Simulation summary

| crystal | case | method | remark | quadrupole coupling C_Q of ⁶⁷Zn [MHz] | field-gradient asymmetry η |
|---|---|---|---|---|---|
| amorphous InGaZnO4 generated with a cooling rate of 3 K/ps | Zn atom (bonded to 4 O; 3.79 Å from the defect) at an O vacancy holding one H (charge -1; as H on metal; the missing O was bonded to 1 In, 1 Ga and 2 Zn; nearest metals Ga at 1.7 Å, Zn at 1.9 Å, In at 2.4 Å, Zn at 2.5 Å and Ga at 3.5 Å) | r2SCAN meta-GGA | such values missed their lab check; a learned potential made the glass; it may ionize in a larger cell; metals trap two of the electrons, and in HSE06 such forms are almost never as stable as charge +1; the sign means little, as η is near 1 | -29.4 | 0.93 |